Simulation summary

Crystal & System & Functional & Remark & log10 of the rate constant (s⁻¹) for reaction from the adsorbed state at 300 °C & log10 of the rate constant (s⁻¹) for reaction from the adsorbed state at 400 °C \\
\hline
α-cristobalite SiO2(101) with 4.9 single silanols per nm² & reaction O-SiH3* + H2Se → O-SiH2(SeH)* + H2 (co-reactant's ligand exchange; following O-H* + SiH3(NiPr2) → O-SiH3* + HNiPr2; the grafted Si is bonded to one O of the surface), 1.63 nm² cell & transition-state theory on HSE06-D3(BJ)//r2SCAN+rVV10 with a ωB97M-V cluster correction & r2SCAN+rVV10 missed its lab check on barriers & -6.0 & -3.6 \\